At the TASK level, C_O (site 1 of 4) in orthorhombic lanthanum tantalate (12.5% C-doped) shows a net spin magnetisation per cell of 2 Bohr magnetons and a max. atomic spin moment m_s of 0.831 Bohr magnetons.
At the r²SCAN+rVV10 level, vanadium at the tin position in SnGa₂ZnN₄ in Pmm2, no. 25 (1-in-4 replacement) shows a net spin magnetisation per cell of 1 Bohr magnetons and a max. atomic spin moment m_s of 0.824 Bohr magnetons.
According to r²SCAN+rVV10, Zn_Mo in molybdic oxide-II (12.5% Zn-doped) has a net spin magnetisation per cell of 4 Bohr magnetons and a max. atomic spin moment m_s of 1.555 Bohr magnetons.
According to DFT-LDA, S_P (site 2 of 5) in AlIn₆P₅Sb₂ in R3m, no. 160 (20% S-doped) (remark: doubtful) has a net spin magnetisation per cell of 0.073 Bohr magnetons and a max. atomic spin moment m_s of 0.052 Bohr magnetons.
At the DFT (PBEsol) level, Pb_Li in trirutile-type lithium hexafluorogermanate (1-in-8 replacement) shows a net spin magnetisation per cell of 1 Bohr magnetons and a max. atomic spin moment m_s of 0.249 Bohr magnetons.
According to MS0, In substituting for V in SrVSi2O7 in P21/m (1 in 4) has a net spin magnetisation per cell of 2 Bohr magnetons and a max. atomic spin moment m_s of 0.761 Bohr magnetons.
At the DD-PBE0 level, Mg_Lu in LuYLa₂O₆ in P2₁/c, no. 14 (1-in-4 replacement) shows a net spin magnetisation per cell of 1 Bohr magnetons and a max. atomic spin moment m_s of 0.171 Bohr magnetons.
According to rVV10, a neutral Pt-on-Ti antisite in TiPtSTe3 in P3m1 (24-atom cell) (remark: doubtful) has a net spin magnetisation per cell of 0.000 Bohr magnetons.
At the TASK level, neutral V_H in BaHBr₂ in P2/m, no. 10 (supercell of 32 atoms) shows a net spin magnetisation per cell of 0.994 Bohr magnetons and a max. atomic spin moment m_s of 0.395 Bohr magnetons.
According to r²SCAN+D3(BJ), In_Hf in monoclinic hafnium dioxide in P2₁/c, no. 14 (1-in-8 replacement) has a net spin magnetisation per cell of 1 Bohr magnetons and a max. atomic spin moment m_s of 0.188 Bohr magnetons.
According to DFT (PBEsol), N substituting for O (site 3 of 6) in BaV3O8 in P21/m (1 in 32) has a net spin magnetisation per cell of 3 Bohr magnetons and a max. atomic spin moment m_s of 0.453 Bohr magnetons.
At the r²SCAN+rVV10 level, neutral V_O (site 1 of 3) in CoCa₂TeO₆ in P2₁/c, no. 14 (supercell of 40 atoms) shows a net spin magnetisation per cell of 12 Bohr magnetons and a max. atomic spin moment m_s of 2.602 Bohr magnetons.
At the DFT (PBEsol) level, neutral Ag_Zr in ZrAg₂RbCsTe₄ in P2, no. 3 (supercell of 36 atoms) (remark: doubtful: the moment doesn't fit the electron count, so bands are partly filled on this k-mesh) shows a net spin magnetisation per cell of 1.412 Bohr magnetons and a max. atomic spin moment m_s of 0.153 Bohr magnetons.
According to DFT (PBEsol), neutral V_Cr (14-fold site) in IrCr₅ in P4/mmm, no. 123 (supercell of 24 atoms) (remark: doubtful) has a net spin magnetisation per cell of 1.048 Bohr magnetons and a max. atomic spin moment m_s of 0.305 Bohr magnetons.
According to HISS, S_O (5-fold site) in TiPrNaO₄ in P4/nmm, no. 129 (12.5% S-doped) has a net spin magnetisation per cell of 4 Bohr magnetons and a max. atomic spin moment m_s of 1.932 Bohr magnetons.
According to vdW-DF2, H_O (6-fold site) in MgBaO₂ in P4/nmm, no. 129 (1-in-16 replacement) (remark: doubtful) has a net spin magnetisation per cell of 0.003 Bohr magnetons and a max. atomic spin moment m_s of 0.000 Bohr magnetons.
At the optB88-vdW level, Bi_Te (site 3 of 3) in ordered HgS₀.₂Se₀.₂Te₀.₆ in Cm, no. 8 (1-in-9 replacement) (remark: doubtful) shows a net spin magnetisation per cell of 0.253 Bohr magnetons and a max. atomic spin moment m_s of 0.072 Bohr magnetons.
According to DFT (PBEsol), Si_P in chalcopyrite cadmium germanium phosphide (1-in-16 replacement) (remark: doubtful) has a net spin magnetisation per cell of 0.403 Bohr magnetons and a max. atomic spin moment m_s of 0.082 Bohr magnetons.
According to r²SCAN+D3(BJ)-ATM, neutral Cu_Lu in Cu₂LuLaO₂Se₂ in P4mm, no. 99 (supercell of 32 atoms) (remark: doubtful: the moment doesn't fit the electron count, so bands are partly filled on this k-mesh) has a net spin magnetisation per cell of 1.03 Bohr magnetons and a max. atomic spin moment m_s of 0.642 Bohr magnetons.
According to vdW-DF2, Hf substituting for Y in a sheet of Y2CI2 (1 in 14) (remark: doubtful) has a net spin magnetisation per cell of 0.308 Bohr magnetons and a max. atomic spin moment m_s of 0.017 Bohr magnetons.
At the DFT (PBEsol) level, a neutral At vacancy in Ca2SbAt in R-3m (28-atom cell) shows a net spin magnetisation per cell of 1.001 Bohr magnetons and a max. atomic spin moment m_s of 0.016 Bohr magnetons.
At the r2SCAN meta-GGA level, Sb_Mg (site 1 of 2) in magnesium pyrosulfate in P1̄, no. 2 (25% Sb-doped) shows a net spin magnetisation per cell of 1 Bohr magnetons and a max. atomic spin moment m_s of 0.326 Bohr magnetons.
According to LDA+U, Sb_Ni (site 2 of 2) in nickel(II) tungstate in C2/m, no. 12 (1-in-4 replacement) has a net spin magnetisation per cell of 5 Bohr magnetons and a max. atomic spin moment m_s of 1.616 Bohr magnetons.
According to r2SCAN meta-GGA, Cr_Co in CoUO₄ in Imma, no. 74 (1-in-4 replacement) has a net spin magnetisation per cell of 13 Bohr magnetons and a max. atomic spin moment m_s of 2.490 Bohr magnetons.